DFT results

We ran GLLB-SC on TaVO5 (P2/m) (+2% biaxial strain in the (001) plane) and found that its theoretical minimum direct energy gap is 2.516 eV.